Computed values

At the HSE03 level, Al2GaP2As [I4mm] shows a calculated E_g of 0.00 eV.